Calculated properties

r²SCAN+rVV10 predicts that rhombohedral potassium platinum antimonide (KPtSb$_{2}$) (R3m, No. 160) has a magnetization M of 0.00 μ_B/atom.

the study of a defect (r²SCAN+rVV10, against HSE06's band edges) predicts that interstitial Ni in Sc2Te3 (Fddd) has a defect formation energy at mid-gap under the most favorable growth conditions of 0.22 eV and a ΔE$_{f}$ of the interstitial (E$_{F}$ at mid-gap, μ of the pure element) of 0.22 eV.

r2SCAN predicts that the orthorhombic Ba$_{8}$O$_{48}$PbSr$_{8}$Ti$_{15}$ (110) surface (Imm2, No. 44) has a γ$_{surf}$ of 1.10 J m⁻².

HSE06, as a correction to r²SCAN+rVV10 gives the β-Ga$_{2}$Se$_{3}$ (010) surface a HSE06 depth of the valence band maximum below the vacuum level of 5.84 eV and a depth of the HSE06 conduction band edge below the vacuum level at the most stable surface of 3.91 eV.

HSE06, as a correction to r²SCAN+rVV10 gives the tetragonal Ga$_{4}$Sb$_{2}$SeSn (102) surface (I-42m, No. 121) (atoms: as cut, against: Si) a HSE06 depth of the valence band maximum below the vacuum level of 4.85 eV and a HSE06 electron affinity of 4.19 eV.

r2SCAN gives triclinic rubidium indium sulfide (Rb$_{4}$In$_{2}$S$_{5}$) (P-1, No. 2) a calculated density of 3.43 g/cm³, an E$_{hull}$ (compound itself excluded from the hull) of 3 meV atom⁻¹ and a cohesive energy of 3.29 eV atom⁻¹.

r2SCAN predicts that AlO (Pnnm) has a magnetization M of 0.00 μ_B/atom.

r²SCAN+rVV10 gives the (010) surface of CdZn2O3 (Cmc21) a γ$_{surf}$ of 1.21 J m⁻².